First-principles data

Compound  Symmetry  Case  Method  Result
Pt2ZrMg(110) surface  Fm-3m, cubic  Pt2ZrMg-terminated, with Pt2ZrMg beneath  r²SCAN  surface energy per unit area 1.38 J/m²
m-HfO2  -  W–Ba defect pair (W_Hf–Ba_Hf)  PBE0  complex binding energy (Ba_Hf′ + W_Hf•• → (Ba_Hf-W_Hf)•, positive means attraction) 0.94 eV; complex binding energy (Ba_Hf′′ + W_Hf•• → (Ba_Hf-W_Hf)×, positive means attraction) 1.43 eV; complex binding energy (Ba_Hf′′ + W_Hf• → (Ba_Hf-W_Hf)′, positive means attraction) 0.80 eV; complex binding energy (Ba_Hf′′ + W_Hf× → (Ba_Hf-W_Hf)′′, positive means attraction) 0.22 eV